DFT results

| Compound | Symmetry | expt. | Functional | Bulk modulus [GPa] |
|---|---|---|---|---|
| YReO4 | Cmcm, orthorhombic | - | DFT-r2SCAN | 173 |
| oldhamite (CaS) | - | bulk modulus 56.7 GPa (oldhamite, XRD under pressure) | r²SCAN+rVV10 | 63 |
| NaIn2Ga | P4/mmm, tetragonal | - | DFT-PBEsol | 37 |
| CuAlSiO4 | R3c | - | DFT-r2SCAN | 63 |
| lacunar spinel GaV4Se8 | F-43m | - | DFT-r2SCAN | 68 |
| Na3BP2 | P21/c, monoclinic | - | DFT-r2SCAN | 26 |
| Mg3Ag2 | I4/mmm, tetragonal | - | r²SCAN+rVV10 | 63 |
| Ca6Cr2N6H | R-3, rhombohedral | - | DFT-r2SCAN | 95 |
| BiCu3Mg2O6 | R-3c, rhombohedral | - | DFT-r2SCAN | 115 |
| antiperovskite Y3TlC | Pm-3m, cubic | - | DFT-r2SCAN | 83 |
| CeAuIn | P-62m, hexagonal | - | DFT-r2SCAN | 78 |
| Sc2Ni3 | I4/mmm, tetragonal | - | DFT-r2SCAN | 121 |
| orthorhombic Sr2Ge | - | - | r²SCAN+rVV10 | 31 |
| Nb2CuAl3 | R-3m, rhombohedral | - | r²SCAN+rVV10 | 166 |
| MnNi6As | P4/mmm, tetragonal | - | r²SCAN+rVV10 | 198 |
| H-LaBO3 | P21/m, monoclinic | - | DFT-r2SCAN | 111 |
| Ca3ZnO4 | Cm, monoclinic | - | DFT-r2SCAN | 88 |
| CeMn3Cr4O12 | Im-3, cubic | - | r²SCAN+U | 219 |
| Ga4GeSb2Te | I-42m | - | DFT-r2SCAN | 53 |
| CaIr2Al10 | Cmcm | - | DFT-r2SCAN | 122 |
| ScHf6N | C2/c, monoclinic | - | DFT-r2SCAN | 118 |
| RbInTe2 | I4/mcm, tetragonal | - | DFT-r2SCAN | 18 |
| Th2Cu2Sn | P4/mbm, tetragonal | - | r²SCAN+rVV10 | 95 |
| beta-CrAsO4 | - | - | r²SCAN+U | 109 |